At the OFR2 level, LaPd4B (P6/mmm) shows a density of states within about 0.4 eV of the Fermi energy of 0.379 states/eV per atom.
At the N12 level, TaPd2Cu (P4/mmm) shows a density of states within about 0.4 eV of the Fermi energy of 0.594 states/eV per atom.
According to optB86b-vdW, neutral In on the Au site in Au2Cu3InSn6 (R-3) (calculated in a cell of 24 atoms) has a density of states within about 0.4 eV of the Fermi energy of 0.396 states/eV per atom.
According to r2SCAN, a substitutional S impurity at the O site in rutile vanadium dioxide (1-in-16 replacement) has a density of states within about 0.4 eV of the Fermi energy of 0.228 states/eV per atom, a near-EF spin polarization of 98.78 %, a net magnetic moment of the simulation cell (spin only) of 8 μB and a largest local magnetic moment (spin contribution) of 1.124 μB.
According to SG4, a substitutional Cd impurity at the As site in famatinite-type Cu3AsSe4 (1-in-4 replacement) has a density of states within about 0.4 eV of the Fermi energy of 0.473 states/eV per atom.
According to HSE06, a neutral In monovacancy (next to 3 Ag, 6 In, 1 Ni and 1 Pd) in PdNi2Ag3In9 (P3m1) (calculated in a cell of 45 atoms) has a density of states within about 0.4 eV of the Fermi energy of 0.262 states/eV per atom.
At the r2SCAN level, WPd2Pt6 (Immm) shows a density of states within about 0.4 eV of the Fermi energy of 0.834 states/eV per atom and a mixing enthalpy with respect to I4/mmm WPt8 and I4/mmm WPd8 of -12.62 meV atom⁻¹.
According to HSE06, a substitutional Ni impurity at the As site in Y4AsTe3 (Cmmm) (1-in-4 replacement) has a density of states within about 0.4 eV of the Fermi energy of 0.366 states/eV per atom.
According to HSE06, a substitutional As impurity at the N site in Zr2N (I41/amd) (1-in-10 replacement) has a density of states within about 0.4 eV of the Fermi energy of 0.337 states/eV per atom.
According to HSE06, Ge substituting for In in MgLaZn2In (I-4m2) (1 in 5) has a density of states within about 0.4 eV of the Fermi energy of 0.401 states/eV per atom.
At the vdW-DF3-opt2 level, Pb substituting for Ta in TaSi2 (P3212) (1 in 9) shows a density of states within about 0.4 eV of the Fermi energy of 0.321 states/eV per atom.
At the HSE06 level, La3LuCr4C2Si4 (Amm2) shows a density of states within about 0.4 eV of the Fermi energy of 0.401 states/eV per atom and a mixing enthalpy with respect to I4/mmm La2Cr2CSi2 and I4/mmm Lu2Cr2CSi2 of 15.69 meV atom⁻¹.
At the r2SCAN+SOC level, a neutral Zn monovacancy in YZrZn4 (F-43m) (calculated in a cell of 24 atoms) shows a density of states within about 0.4 eV of the Fermi energy of 0.873 states/eV per atom.
According to PBEsol+D3(BJ), Al substituting for Sn (next to 6 In and 6 Sn) in In7Sn5 (Pmm2) (20% Al) (remark: doubtful) has a density of states within about 0.4 eV of the Fermi energy of 0.429 states/eV per atom.
According to PBEsol, a neutral Ni-on-Co antisite in RuCoNi2Al4 (P4/mmm) (32-atom cell) has a density of states within about 0.4 eV of the Fermi energy of 0.425 states/eV per atom, a near-EF spin polarization of -0.52 %, a net magnetic moment of the simulation cell (spin only) of 0.267 μB and a largest local magnetic moment (spin contribution) of 0.097 μB.
According to LDA, a substitutional Ge impurity at the Ga site in Sr3TaGa2O9 (P-3m1) (1-in-4 replacement) has a density of states within about 0.4 eV of the Fermi energy of 0.313 states/eV per atom.